Simulation summary

With transition-state theory with Eckart tunneling on PW6B95-D3(BJ)//ωB97X-D3(BJ), we obtain for the gas-phase ligand-exchange reaction BCl<sub>3</sub> + AlH(CH<sub>3</sub>)<sub>2</sub> → BHCl<sub>2</sub> + Al(CH<sub>3</sub>)<sub>2</sub>Cl (remark: not checked against measurements; in ωB97M-V at 300 °C it's limited by collisions, so only an upper bound; overstated, as the saddle lies below the reactants) a decadic logarithm of the reaction rate constant in cm³ per molecule per second at 100 °C in the high-pressure limit of -9.5, a decadic logarithm of the reaction rate constant in cm³ per molecule per second at 200 °C in the high-pressure limit of -9.4, a decadic logarithm of the reaction rate constant in cm³ per molecule per second at 300 °C in the high-pressure limit of -9.4 and a decadic logarithm of the reaction rate constant in cm³ per molecule per second at 400 °C in the high-pressure limit of -9.3.

Calculations on the gas-phase formation of BCl<sub>2</sub>I and HCl from BCl<sub>3</sub> and HI by protonolysis with transition-state theory with Eckart tunneling on PBE0-D3(BJ)//ωB97X-D3(BJ) (remark: the same calculation in ωB97M-V missed its lab check on rates) yield a decadic logarithm of the reaction rate constant in cm³ per molecule per second at 100 °C in the high-pressure limit of -24.8, a decadic logarithm of the reaction rate constant in cm³ per molecule per second at 200 °C in the high-pressure limit of -22.2, a decadic logarithm of the reaction rate constant in cm³ per molecule per second at 300 °C in the high-pressure limit of -20.5 and a decadic logarithm of the reaction rate constant in cm³ per molecule per second at 400 °C in the high-pressure limit of -19.2.

With transition-state theory with Eckart tunneling on ωB97M-V//ωB97X-D3(BJ), we obtain for the gas-phase abstraction pathway from BBr<sub>3</sub> + CH<sub>3</sub> to BBr<sub>2</sub> + CH<sub>3</sub>Br a decadic logarithm of the reaction rate constant in cm³ per molecule per second at 100 °C in the high-pressure limit of -29.2, a decadic logarithm of the reaction rate constant in cm³ per molecule per second at 200 °C in the high-pressure limit of -25.7, a decadic logarithm of the reaction rate constant in cm³ per molecule per second at 300 °C in the high-pressure limit of -23.5 and a decadic logarithm of the reaction rate constant in cm³ per molecule per second at 400 °C in the high-pressure limit of -21.9.

With transition-state theory with Eckart tunneling on PBE0-D3(BJ)//ωB97X-D3(BJ), we obtain for the gas-phase abstraction MoH2Cp2 + CH3 → MoHCp2 + CH4 (remark: not checked against measurements) a decadic logarithm of the reaction rate constant in cm³ per molecule per second at 100 °C in the high-pressure limit of -12.3, a decadic logarithm of the reaction rate constant in cm³ per molecule per second at 200 °C in the high-pressure limit of -12.3, a decadic logarithm of the reaction rate constant in cm³ per molecule per second at 300 °C in the high-pressure limit of -12.2 and a decadic logarithm of the reaction rate constant in cm³ per molecule per second at 400 °C in the high-pressure limit of -12.1.

Calculations on the gas-phase abstraction pathway from SiHCl<sub>3</sub> + SiH<sub>3</sub> to SiHCl<sub>2</sub> + SiH<sub>3</sub>Cl with transition-state theory with Eckart tunneling on CCSD(T)//ωB97X-D3(BJ) (remark: this method's rates of abstraction were about tenfold off measurements) yield a decadic logarithm of the reaction rate constant in cm³ per molecule per second at 100 °C in the high-pressure limit of -26.1, a decadic logarithm of the reaction rate constant in cm³ per molecule per second at 200 °C in the high-pressure limit of -23.4, a decadic logarithm of the reaction rate constant in cm³ per molecule per second at 300 °C in the high-pressure limit of -21.6 and a decadic logarithm of the reaction rate constant in cm³ per molecule per second at 400 °C in the high-pressure limit of -20.3.

Calculations on the gas-phase ligand-exchange reaction Ga(CH<sub>3</sub>)<sub>3</sub> + SiCl<sub>4</sub> → Ga(CH<sub>3</sub>)<sub>2</sub>Cl + SiCl<sub>3</sub>CH<sub>3</sub> with transition-state theory with Eckart tunneling on PW6B95-D3(BJ)//ωB97X-D3(BJ) (remark: not checked against measurements) yield a decadic logarithm of the reaction rate constant in cm³ per molecule per second at 100 °C in the high-pressure limit of -29.4, a decadic logarithm of the reaction rate constant in cm³ per molecule per second at 200 °C in the high-pressure limit of -26.4, a decadic logarithm of the reaction rate constant in cm³ per molecule per second at 300 °C in the high-pressure limit of -24.3 and a decadic logarithm of the reaction rate constant in cm³ per molecule per second at 400 °C in the high-pressure limit of -22.9.

With transition-state theory with Eckart tunneling on ωB97M-V//ωB97X-D3(BJ), we obtain for the gas-phase formation of SiH<sub>3</sub>OCH<sub>3</sub> and HN(CH<sub>3</sub>)<sub>2</sub> from SiH<sub>3</sub>N(CH<sub>3</sub>)<sub>2</sub> and CH<sub>3</sub>OH by protonolysis (remark: this method missed its lab check on rates) a decadic logarithm of the reaction rate constant in cm³ per molecule per second at 100 °C in the high-pressure limit of -22.2, a decadic logarithm of the reaction rate constant in cm³ per molecule per second at 200 °C in the high-pressure limit of -20.7, a decadic logarithm of the reaction rate constant in cm³ per molecule per second at 300 °C in the high-pressure limit of -19.6 and a decadic logarithm of the reaction rate constant in cm³ per molecule per second at 400 °C in the high-pressure limit of -18.9.

With transition-state theory with Eckart tunneling on r²SCAN-D4//ωB97X-D3(BJ), we obtain for the gas-phase ligand exchange Pt(CH3)3Cp + AlH3 → PtH(CH3)2Cp + AlH2(CH3) (remark: not checked against measurements) a decadic logarithm of the reaction rate constant in cm³ per molecule per second at 100 °C in the high-pressure limit of -18.8, a decadic logarithm of the reaction rate constant in cm³ per molecule per second at 200 °C in the high-pressure limit of -18.0, a decadic logarithm of the reaction rate constant in cm³ per molecule per second at 300 °C in the high-pressure limit of -17.4 and a decadic logarithm of the reaction rate constant in cm³ per molecule per second at 400 °C in the high-pressure limit of -16.9.

With transition-state theory with Eckart tunneling on PW6B95-D3(BJ)//ωB97X-D3(BJ), we obtain for gas-phase abstraction from NbCl<sub>5</sub> by atomic hydrogen to form NbCl<sub>4</sub> and HCl (remark: not checked against measurements) a decadic logarithm of the reaction rate constant in cm³ per molecule per second at 100 °C in the high-pressure limit of -10.9, a decadic logarithm of the reaction rate constant in cm³ per molecule per second at 200 °C in the high-pressure limit of -10.7, a decadic logarithm of the reaction rate constant in cm³ per molecule per second at 300 °C in the high-pressure limit of -10.5 and a decadic logarithm of the reaction rate constant in cm³ per molecule per second at 400 °C in the high-pressure limit of -10.4.

With transition-state theory with Eckart tunneling on ωB97M-V//ωB97X-D3(BJ), we obtain for the gas-phase reaction Al(CH3)3 + Si(OH)3(Si(OH)3) → Al(Si(OH)3)(CH3)2 + Si(OH)3(CH3) (second reactant: a molecular model of an oxygen vacancy, which is an Si-Si bond; surface modeled: silica) (remark: not checked against measurements; the pair has a much lower bound form, so the molecule may stay on the site instead; another of the model's groups binds in the highest saddle, which may lie too low) a decadic logarithm of the reaction rate constant in cm³ per molecule per second at 100 °C in the high-pressure limit of -23.0, a decadic logarithm of the reaction rate constant in cm³ per molecule per second at 200 °C in the high-pressure limit of -21.6, a decadic logarithm of the reaction rate constant in cm³ per molecule per second at 300 °C in the high-pressure limit of -20.6 and a decadic logarithm of the reaction rate constant in cm³ per molecule per second at 400 °C in the high-pressure limit of -20.0.

With transition-state theory with Eckart tunneling on PBE0-D3(BJ)//ωB97X-D3(BJ), we obtain for the gas-phase reaction WCl5 + Si(OH)(OSiH3)3 → W(OH)Cl4 + SiCl(OSiH3)3 (second reactant: a molecular model of a lone silanol; surface modeled: silica) (remark: not checked against measurements; strong spin-orbit coupling is left out) a decadic logarithm of the reaction rate constant in cm³ per molecule per second at 100 °C in the high-pressure limit of -21.6, a decadic logarithm of the reaction rate constant in cm³ per molecule per second at 200 °C in the high-pressure limit of -20.7, a decadic logarithm of the reaction rate constant in cm³ per molecule per second at 300 °C in the high-pressure limit of -20.1 and a decadic logarithm of the reaction rate constant in cm³ per molecule per second at 400 °C in the high-pressure limit of -19.6.

Calculations on the gas-phase oxidative addition CuCp + Si2H6 → Cu(SiH3)2Cp with transition-state theory with Eckart tunneling on PW6B95-D3(BJ)//ωB97X-D3(BJ) (remark: the same calculation in ωB97M-V missed its lab check on rates; in ωB97M-V at 300 °C it's limited by collisions, so only an upper bound; overstated, as the saddle lies below the reactants; may be far slower at low pressure) yield a decadic logarithm of the reaction rate constant in cm³ per molecule per second at 100 °C in the high-pressure limit of -9.5, a decadic logarithm of the reaction rate constant in cm³ per molecule per second at 200 °C in the high-pressure limit of -9.4, a decadic logarithm of the reaction rate constant in cm³ per molecule per second at 300 °C in the high-pressure limit of -9.4 and a decadic logarithm of the reaction rate constant in cm³ per molecule per second at 400 °C in the high-pressure limit of -9.3.